Calculated properties

r2SCAN+rVV10 gives fcc Rh(111) on top of bcc W(100), lattice match 4 a work of separation (WoS) of 5.88 J m-2, a shortest nearest-neighbor distance across the interface of 2.46 Å and a contact potential of 0.838 eV. r2SCAN+rVV10 predicts that cubic NaCl(100) on top of rhombohedral NaErS2(10-14), lattice match 3 has a work of separation (WoS) of 0.251 J m-2, a shortest nearest-neighbor distance across the interface of 2.93 Å and a dipole potential step across the interface of -0.502 eV. r2SCAN+rVV10 predicts that cubic KMgF3(100) on top of defect chalcopyrite ZnIn2Se4(001), lattice match 2 has a work of separation (WoS) of 0.649 J m-2, a shortest nearest-neighbor distance across the interface of 2.31 Å and a dipole potential step across the interface of -1.31 eV. r2SCAN+rVV10 predicts that hexagonal Re(10-10) on top of hexagonal NbN(10-10) has a work of separation (WoS) of 3.93 J m-2, a shortest nearest-neighbor distance across the interface of 1.96 Å and a contact potential of -0.778 eV. r2SCAN+rVV10 gives Fm-3m LiF(100) on P4/nmm LaOF(001) a work of separation (WoS) of 0.537 J m-2, a shortest nearest-neighbor distance across the interface of 1.87 Å and a dipole potential step across the interface of -1.08 eV. r2SCAN+rVV10 gives hexagonal Ta2GaC(0001) on top of rhombohedral GaF3(0001), lattice match 2 (remark: this method failed a lab check: work of separation) a work of separation (WoS) of 2.78 J m-2. r2SCAN+rVV10 gives rhombohedral PdCoO2(0001) on top of rhombohedral Al2O3(0001) (remark: this method failed a lab check: work of separation) a work of separation (WoS) of 2.48 J m-2. r2SCAN+rVV10 gives cubic NaF(100) on top of triclinic HfZrO4(001) [baddeleyite (001)] a work of separation (WoS) of 0.739 J m-2, a shortest nearest-neighbor distance across the interface of 2.04 Å and a dipole potential step across the interface of -2.24 eV. r2SCAN+rVV10 gives cubic NaCl(100) on top of cubic BaS(100) a work of separation (WoS) of 0.295 J m-2, a shortest nearest-neighbor distance across the interface of 3.02 Å and a dipole potential step across the interface of 0.101 eV. r2SCAN+rVV10 gives cubic SrO(100) on top of cubic CaO(100) a work of separation (WoS) of 0.531 J m-2, a shortest nearest-neighbor distance across the interface of 2.53 Å and a dipole potential step across the interface of 0.0216 eV. r2SCAN+rVV10 predicts that cubic BaF2(111) on top of trigonal CaMg2As2(0001) has a work of separation (WoS) of 1.20 J m-2, a shortest nearest-neighbor distance across the interface of 1.98 Å and a dipole potential step across the interface of -1.42 eV. r2SCAN+rVV10 predicts that P63/mmc Ti2GaC(0001) on Fdd2 Ba3P4(010) (remark: this method failed a lab check: work of separation) has a work of separation (WoS) of 2.73 J m-2. r2SCAN+rVV10 predicts that F-43m InP(110) on Fd-3m ZnGa2O4(110) has a work of separation (WoS) of 1.22 J m-2, a shortest nearest-neighbor distance across the interface of 2.20 Å and a dipole potential step across the interface of -0.567 eV. r2SCAN+rVV10 predicts that rutile RuO2(101) on top of D03 LaMg3(111), lattice match 2 has a work of separation (WoS) of 5.44 J m-2, a shortest nearest-neighbor distance across the interface of 1.90 Å and a contact potential of 2.89 eV. r2SCAN+rVV10 predicts that cubic CsF(100) on top of 2H-AgAlO2(10-10) has a work of separation (WoS) of 0.297 J m-2, a shortest nearest-neighbor distance across the interface of 2.61 Å and a dipole potential step across the interface of -1.20 eV. r2SCAN+rVV10 gives R-3m Ti8C5(01-12) on Pnma NiSi(111) a work of separation (WoS) of 3.44 J m-2, a shortest nearest-neighbor distance across the interface of 1.85 Å and a contact potential of -0.852 eV.